Calculated properties

| Formula | Space group | System | Theory | Remark | Result |
|---|---|---|---|---|---|
| LiNbO3-type ZnGeO₃ | - | - | PBEsol | - | volume 9.6 Å3/atom |
| intermetallic Sc₆FeZn₅ | Immm | (001) facet, 6.9 Å thick film | r2SCAN | - | workfunction 3.84 eV |
| CaCoGa4 | Cmcm | Ge substituting for Ga (4-fold site), 6.25% Ge | HSE06 | - | DOS near E_F (about ±0.4 eV) 0.346 states/eV per atom |
| intermetallic Ag₄Al₃ | Immm | (100) facet, 6.1 Å thick film | LDA | - | workfunction 4.42 eV |
| zirconium niobium nitride (Zr₄NbN₄) | I4/m | (100) facet, 3.5 Å thick film | r2SCAN | - | DOS near E_F (about ±0.2 eV) 0.755 states/eV per atom |
| scandium silicide (Sc₃Si₅) | P31m | neutral Scᵢ, simulation box of 24 atoms | r2SCAN+D3(BJ) | doubtful: the average over energy may be far from the value at the Fermi level itself, and can even change the other way | DOS near E_F (about ±0.4 eV) 0.399 states/eV per atom |
| Pb₃Sn₂SSe₄ | I4/mmm | - | MACE-MPA-0 (machine-learned potential) | without LO-TO splitting | top zone-centre optical mode 178 cm-1 |
| intermetallic Fe₉PtPdNi | Pm | - | PBEsol | - | DOS near E_F (about ±0.4 eV) 1.268 states/eV per atom; DOS spin polarization near E_F -28.03 %; highest spin moment of any atom 2.662 Bohr magnetons |
| Y₂CI₂ | R-3m | isolated sheet, 2-layer-thick film | rVV10 | - | directional harmonic mean hole mass ⟨1/m_h*⟩⁻¹ 0.360 m_e |
| intermetallic Y₃Pd₂Al₇ | R-3m | Si_Al (6-fold site), doped with 3.57% silicon | r2SCAN+D3(BJ) | - | DOS near E_F (about ±0.4 eV) 0.441 states/eV per atom |
| strontium molybdenum tungsten sulfide (Sr₂Mo₃WS₁₂) | C2 | - | r2SCAN | doubtful: the cell and its end members may not have kept one structure | formation energy referenced to the C2/m phases of SrW₂S₆ and SrMo₂S₆ -1.058 meV per atom |
| intermetallic FeIr₂Rh | I4/mmm | (100) facet, 3.8 Å thick film | PBEsol | - | workfunction 5.29 eV |
| Ge₄Si₅C₃ | P3m1 | - | PBEsol | - | DOS near E_F (about ±0.4 eV) 0.227 states/eV per atom |
| hexagonal BaBr2 | P-62m | (10-10) surface, 7.3 Å film | HSE06 | - | electron affinity χ 2.35 eV |
| actinium thallium selenide (AcTlSe₂) | R-3m | (11-20) facet, 13.5 Å thick film | r2SCAN | - | electron affinity χ 2.25 eV |
| intermetallic NbRuCu | I4mm | Ti_Nb, 1 in every 9 substituted | PBEsol | - | DOS near E_F (about ±0.4 eV) 0.627 states/eV per atom |